DFT (r2SCAN) gives Li2ZnSiS2Te2 (C2, No. 5) a theoretical smallest direct gap of 2.176 eV.

hybrid DFT (HSE06) gives YNiSiN (P4/nmm, No. 129) a theoretical Eg of 0.00 eV.